We ran HSE06 on O vacancy in the vicinity of the a-InGaZnO4/a-SiO2 interface (model no. 2) (a-SiO2 side, 1.7 Å from interface 1, site with 2 Si nearest neighbors) (remark: one site in one model) and found that its net spin magnetic moment in charge state +1 is 1 μ_B, its smallest Si-Si interatomic distance across the vacant site (charge state +1) is 4.21 Å and its maximum Hirshfeld spin moment on a single atom (Si), charge state +1 is 0.69 μ_B. When V_O plus 2 N replacing 2 neighboring O, near the a-Al2O3/a-InGaZnO4 heterointerface (at a depth of 2.4 Å in amorphous InGaZnO4 from interface 1) is calculated with HSE06 (remark: one site in one model; the defect moves or rebonds away from this site), the net spin magnetic moment in charge state +2 is 0.00 μ_B. We ran HSE06 on H interstitial near the GeO2–Ge(001) interface (Δz = 4.2 Å into Ge from interface 1, 2 Ge bonded in the +1 state, 1 Ge in the -1 state) (remark: one site in one model) and found that its net spin magnetic moment in charge state 0 is 1 μ_B, its shortest bond length of the H atom, to Ge, charge state 0 is 1.69 Å, its IAO charge of the H atom, charge state 0 is -0.07 e and its maximum Hirshfeld spin moment on a single atom (Ge), charge state 0 is 0.25 μ_B. We ran HSE06 on interstitial H near the interface of nitrided SiO2 on 4H-SiC(11-20) (on the a-SiO2 side, 1.5 Å from interface 2, bonds: 1 N at charge +1, 1 Si at charge -1) (remark: one site in one model) and found that its net spin magnetic moment in charge state -1 is 0.00 μ_B, its shortest bond length of the H atom, to Si, charge state -1 is 1.434 Å and its IAO charge of the H atom, charge state -1 is -0.22 e. We ran HSE06 on W_In + H near the a-Al2O3/bixbyite-In2O3(001) interface (3.7 Å inside the bixbyite In2O3 layer, measured from interface 1) (remark: one site in one model; the passivant doesn't stay bonded at the defect) and found that its net spin magnetic moment in charge state +4 is 0.00 μ_B. When interstitial H near the interface of Si3N4 on the polar faces of Al0.25Ga0.75N (5.0 Å into the amorphous Si3N4 from interface 1, the metal face, (0001), of Al0.25Ga0.75N against Si3N4, bonded to 1 N at charge +1, bonded to 1 Si at charge -1) is calculated with HSE06 (remark: one site in one model), the net spin magnetic moment in charge state -1 is 0.00 μ_B, the shortest bond length of the H atom, to Si, charge state -1 is 1.507 Å and the IAO charge of the H atom, charge state -1 is -0.25 e. When an adjacent V_Mo–H_ad pair in a free-standing 2H-MoTe2 monolayer is calculated with HSE06 (remark: the same atoms are lower as another defect; the spin is unsure; such sites, shapes and spins missed their lab check), the net spin polarization N_↑ − N_↓ in the +1 charge state is 2 μ_B and the net spin polarization N_↑ − N_↓ in the 0 charge state is 3 μ_B. When interstitial O near the a-Al2O3/a-InGaZn4O7 interface (on the a-Al2O3 side, 5.4 Å from interface 2, bonds: 1 O at charge +2, 4 Al at charge -2) is calculated with HSE06 (remark: one site in one model), the net spin magnetic moment in charge state +1 is 1 μ_B, the shortest interatomic distance from the O atom to a bonded neighbor, O, charge state +1 is 1.3 Å, the IAO charge of the O atom, charge state +1 is -0.20 e and the maximum Hirshfeld spin moment on a single atom (O), charge state +1 is 0.46 μ_B.